Simulation summary

Crystal; Symmetry; Case; Method; Remark; Result
Ca₄Al₂Ge₂AsP; Pm; on the lattice of Sr4Al2Ge2AsP; r²SCAN; -; "average distance from each atom to its closest neighbor 2.639 Å; average distance from the Ca site to its first coordination shell 3.292 Å"
TaTi₂Mo₁₃; P4/mmm; -; PBEsol; -; average volume per atom 15.4 Å3/atom
Lu₂CrAlO₆; P4/mmm; -; r2SCAN+SOC; not the ground state; magnetization M 0.30 μ_B/atom
InAl₄BAs₆; P3m1; -; PET-MAD-S 1.6 (machine-learned potential); -; "arithmetic mean of the Voigt and Reuss shear moduli 38.48 GPa; Hill-averaged Young's modulus 97.57 GPa; C11 121.1 GPa; C12 43.53 GPa; C13 37.32 GPa; C33 154.0 GPa"
C4H4GaI3N2; P-1; +1.6% biaxial strain in the (001) plane; rVV10; doubtful: the result may have an error that comes from the set-up or the analysis; electron effective mass m* 3.52 mₑ
Ta₄AuC₂As; P6̄m2; -1.6% biaxial strain in the (0001) plane; r²SCAN; -; average volume per atom 14.3 Å3/atom
ordered Cu₂In₀.₅Al₀.₅; C2/m; -; PBEsol; -; minimum optical phonon frequency ω_min at the Γ point (imaginary modes negative) 73.90 cm^-1
Pt5Ge; Cmmm; -; PET-OMat-S (machine-learned potential); -; E_form -0.15 eV atom⁻¹
LaNiIn; P6̄2m; -; PBEsol; -; E_form -0.49 eV atom⁻¹
Ag₄Ga; I4̄2m; -; PBEsol; -; average volume per atom 18.0 Å3/atom
InAl₅As₃P₃; P3m1; -; PBEsol; doubtful; static εr 11.8
pyrite-type platinum pernitride; -; -; r2SCAN+rVV10; -; hole effective mass (harmonic mean over directions) 0.268 mₑ